transition-state theory on optB88-vdW//r²SCAN+rVV10 gives tetrakis(dimethylamido)zirconium adsorbed on a full inhibitor layer of butanethiol (bound by BuSH → C4H9S* + ½ H2; 6.1 per nm²) on bare Cu(111) (1.48 nm² cell) (remark: not checked against measurements; with estimated vibrations) a log10(k_des/s⁻¹) for molecular desorption at 150 °C of 12.2.
transition-state theory on optB88-vdW//r²SCAN+rVV10 gives (2,4-dimethylpentadienyl)(ethylcyclopentadienyl)ruthenium adsorbed on a full inhibitor layer of (dimethylamino)trimethylsilane (bound by SiMe3(NMe2) → SiC5H14N* + ½ H2; 1.9 per nm²) on bare Ru(0001) (1.57 nm² cell) (remark: not checked against measurements; with estimated vibrations) a log10(k_des/s⁻¹) for molecular desorption at 150 °C of 10.2, a log10(k_des/s⁻¹) for molecular desorption at 250 °C of 11.9 and a log10(k_des/s⁻¹) for molecular desorption at 350 °C of 13.0.